Simulation summary

[hybrid DFT (HSE06)] CaLaAg2 in #225 (remark: without LO-TO splitting): top optical phonon = 166 cm-1